Simulation summary

Calculations on a neutral H interstitial in Hf3Cu4Si4 in C2/m (33-atom cell) with r2SCAN yield a density of states N(E) averaged over approximately EF ± 0.4 eV of 0.360 states/eV per atom. With rev-vdW-DF2, we obtain for a neutral Pd vacancy (site 3 of 3) in Ca2Pd4AlGe3 in P-4m2 (30-atom cell) a density of states N(E) averaged over approximately EF ± 0.4 eV of 0.514 states/eV per atom. Calculations on Ba2Zn2Al in C2/m with MACE-MPA-0 (machine-learned potential) (remark: without LO-TO splitting) yield a highest phonon wavenumber at q = 0 (without LO–TO splitting) of 204 cm⁻¹. With N12, we obtain for Pb substituting for Ga in cubic Ga3Mg in Pm-3m (1-in-24 replacement) (remark: doubtful: it includes the strain energy of another functional's geometry) a ΔE_sub of 0.80 eV. With PBEsol, we obtain for triclinic RaI4 in P-1 a lattice constant a of 5.837 angstrom, a unit cell dimension b of 8.680 angstrom, a unit-cell edge length c of 9.015 angstrom, a mass per unit volume of 5.728 g/cm³, a mean nearest-neighbour (NN) spacing of 3.135 angstrom and a shortest interatomic distance of 2.812 angstrom. Calculations on tetragonal Al4GaPt (1 1 0) in I41/amd (thickness t = 6.3 Å) with LDA (remark: doubtful: it includes the strain energy of another functional's geometry) yield a surface energy γ of 1.46 J/m^2. Calculations on monoclinic GaIn2PAs2 in Pm with PET-OMat-S (machine-learned potential) yield a longitudinal sound velocity vl (polycrystalline) of 4.328 km s⁻¹, a vt (polycrystal) of 2.439 km s⁻¹ and a θD from elastic constants of 270.7 K. Calculations on the neutral Au vacancy (site 4 of 5) in triclinic In6Au5Sb4 in P1 (30-atom cell, μi = μi(pure element)) with r2SCAN yield an E_form of 0.70 eV. With r2SCAN, we obtain for a (110) film of BeGeN2 (about 7 Å thick (on the ordered crystal's own axes), with Mg for the outermost Be) a calculated lowest direct band-gap energy E_dir of 1.716 eV. Calculations on tetragonal Cu2PtFe in P4mm with MACE-MPA-0 (machine-learned potential) yield an arithmetic mean of the Voigt and Reuss shear moduli of 68.26 GPa, a Young's modulus E in the Hill approximation of 179.8 GPa, a stiffness matrix element C11 of 266.1 GPa, a stiffness matrix element C12 of 86.79 GPa, a stiffness matrix element C13 of 138.5 GPa and a stiffness matrix element C33 of 212.9 GPa. Calculations on orthorhombic HfSr2Te4 (0 1 0) in Pbam (thickness t = 6.6 Å) with HSE06 yield a calculated lowest direct band-gap energy E_dir of 1.370 eV. Calculations on As substituting for Te in kotulskite (palladium monotelluride) in P63/mmc (1-in-24 replacement) with rev-vdW-DF2 (remark: doubtful) yield a density of states N(E) averaged over approximately EF ± 0.4 eV of 0.438 states/eV per atom.